crystal  system  functional  remark  result
clean (0001) surface of ruthenium  bis(cyclopentadienyl)cobalt adsorbed on a full inhibitor layer of acetic acid (bound by AcOH → C2H3O2* + ½ H2; 7.6 per nm²), less one molecule per cell,, 1.57 nm² supercell, gas pressure 10 Pa  transition-state theory on rev-vdW-DF2//r2SCAN+rVV10  not checked against measurements; with estimated vibrations  log10 θ_mol,eq (fractional, non-reactive) at 250 °C -10.1
clean (111) surface of copper  trihydrido(trimethylamine)aluminium adsorbed on a full inhibitor layer of butanethiol (bound by BuSH → C4H9S* + ½ H2; 6.1 per nm²), less one molecule per cell,, 1.48 nm² supercell, gas pressure 10 Pa  transition-state theory on rev-vdW-DF2//r2SCAN+rVV10  not checked against measurements; it binds more strongly between the inhibitors; rates may be too high at low temperature; with estimated vibrations  log10 θ_mol,eq (fractional, non-reactive) at 250 °C -9.7
wurtzite CoO(0001) with 5.7 bridging OH per nm² (a model of cobalt's native oxide)  MoCl5 adsorbed on a full inhibitor layer of butylphosphonic acid (bound by BuPO3H2 → PC4H10O3* + H*; 2.8 per nm²), less one molecule per cell,, 1.40 nm² cell, gas at 10 Pa  transition-state theory on HSE06-D3(BJ)//r2SCAN+rVV10  not checked against measurements; its electronic state is in doubt; with estimated vibrations  log10 θ_mol,eq (fractional, non-reactive) at 400 °C -0.7
clean (110) surface of tungsten  tris(tert-butoxy)(hydroxy)silane adsorbed on a full inhibitor layer of aniline (bound by aniline → C6H6N* + ½ H2; 2.7 per nm²), less one molecule per cell,, 1.48 nm² supercell, gas pressure 10 Pa  transition-state theory on rev-vdW-DF2//r2SCAN+rVV10  not checked against measurements; with estimated vibrations  log10 θ_mol,eq (fractional, non-reactive) at 250 °C -3.7
amorphous Al2O3 with 7.2 OH per nm²  GaCl3 adsorbed on a full inhibitor layer of aniline (bound by aniline + OH* → C6H6N* + H2O; 4.5 per nm²), 1.11 nm² cell, gas at 10 Pa  transition-state theory on ωB97M-V//r2SCAN+rVV10  not checked against measurements; one patch of a glass that a learned potential made; the slab has a lower form; with estimated vibrations  log10 θ_mol,eq (fractional, non-reactive) at 250 °C -10.1
clean TiN(100)  bis(1-dimethylamino-2-propoxo)copper adsorbed on a full inhibitor layer of aniline (bound by aniline → C6H6N* + ½ H2; 4.5 per nm²), 1.78 nm² supercell, gas pressure 10 Pa  transition-state theory on r2SCAN+rVV10  not checked against measurements; its electronic state is in doubt; with estimated vibrations  log10 θ_mol,eq (fractional, non-reactive) at 250 °C -8.9
fluorine-functionalized amorphous HfO₂ at a coverage of 6.7 F/nm²  bis(ethylcyclopentadienyl)ruthenium adsorbed on a full inhibitor layer of aniline (bound by aniline → aniline*; 3.3 per nm²), 1.19 nm² supercell, gas pressure 10 Pa  transition-state theory on r2SCAN+rVV10  not checked against measurements; one patch of a glass that a learned potential made; the slab has a lower form; with estimated vibrations  log10 θ_mol,eq (fractional, non-reactive) at 250 °C -7.0
Si(100)-(2×1), with one H on each dimer atom, carrying the product of MoOCl4 → MoOCl3* + Cl* (opening one of the surface's Si-Si bonds)  H2 adsorbed, 1.18 nm² supercell, gas pressure 10 Pa  transition-state theory on r2SCAN+rVV10  not checked against measurements; the precursor's own reaction is doubtful  log10 θ_mol,eq (fractional, non-reactive) at 250 °C -7.8
a-SiO₂ with an OH site density of 4.1 sites/nm²  HfCl4 adsorbed on a full inhibitor layer of phenol (bound by phenol + OH* → C6H5O* + H2O; 4.1 per nm²), 1.45 nm² supercell, gas pressure 10 Pa  transition-state theory on rev-vdW-DF2//r2SCAN+rVV10  not checked against measurements; one patch of a glass that a learned potential made; the slab has a lower form; with estimated vibrations  log10 θ_mol,eq (fractional, non-reactive) at 250 °C -9.0
amorphous TiO₂ (4.1 OH/nm²) after O-H* + RuCp2 → O-Ru(C₅H₅)* + CpH  H2 adsorbed, 1.46 nm² supercell, gas pressure 10 Pa  transition-state theory on r2SCAN+rVV10  not checked against measurements; includes a rearrangement of the surface; one patch of a glass that a learned potential made  log10 θ_mol,eq (fractional, non-reactive) at 250 °C -7.3
Mo(110) surface covered by half a monolayer of oxygen on triply coordinated sites in a (2×1) pattern  HfCl4 adsorbed on a full inhibitor layer of (dimethylamino)trimethylsilane (bound by SiMe3(NMe2) → SiC3H9* + C2H6N*; 1.1 per nm²), less one molecule per cell,, 1.82 nm² supercell, gas pressure 10 Pa  transition-state theory on rev-vdW-DF2//r2SCAN+rVV10  not checked against measurements; with estimated vibrations  log10 θ_mol,eq (fractional, non-reactive) at 250 °C 0.0
hydroxylated monoclinic ZrO2(-111), with 4.5 bridging OH per nm², carrying the product of O-H* + Mo(MeCp)(CO)2(NO) → O-Mo(CO)2(NO)* + MeCpH  H2 adsorbed, 1.33 nm² supercell, gas pressure 10 Pa  transition-state theory on HSE06-D3(BJ)//r2SCAN+rVV10  not checked against measurements; the reference surface relaxed to a lower form  log10 θ_mol,eq (fractional, non-reactive) at 250 °C -6.7
Si0.5Ge0.5(100)-(2×1), with one Cl on each dimer atom  (tert-butyl)phosphine adsorbed, 1.22 nm² cell, gas at 10 Pa  transition-state theory on optB88-vdW//r2SCAN+rVV10  not checked against measurements; a lower, reacted state exists; one random arrangement of the alloy  log10 θ_mol,eq (fractional, non-reactive) at 250 °C -10.3